DFT results

formula  symmetry  functional  remark  ΔE_f [eV atom⁻¹]
LiCdBO3  P-1  r²SCAN+D3(BJ)-ATM  doubtful: it includes the strain energy of another functional's geometry  -2.2
SnNiAuPd  P3m1, trigonal  MACE-MPA-0 (machine-learned potential)  -  -0.1
ZnAgSr2  P4/mmm, tetragonal  MACE-MPA-0 (machine-learned potential)  -  -0.2
GaPdCaSr  Amm2, orthorhombic  HSE06 hybrid DFT  doubtful: it includes the strain energy of another functional's geometry  -0.6
HgBiAs  R3m  PET-OMat-S (machine-learned potential)  doubtful: it relaxed to a cell whose proportions differ from the given one's by over 8%  0.1
KLiSnS2  C2/m  r2SCAN meta-GGA  -  -1.1
K2BaPtO4  I-4m2  r2SCAN meta-GGA  -  -1.6
CdZn2BeTe4  Pm, monoclinic  PBEsol+D3(BJ)  doubtful: it includes the strain energy of another functional's geometry  -0.3
ZrPtZn  Cmcm  SevenNet-l3i5 (machine-learned potential)  -  -0.8
VZnAgS3O  P1, triclinic  BLYP  doubtful: it includes the strain energy of another functional's geometry  -0.9
ZnSiS3  R-3  r²SCAN+D3(BJ)-ATM  doubtful: it includes the strain energy of another functional's geometry  -0.7
Nb6CN5  Amm2, orthorhombic  PET-MAD-S 1.6 (machine-learned potential)  -  -1.1